## MgFeRhS4 in Imma
r²SCAN results
heat of formation: -0.82 eV atom⁻¹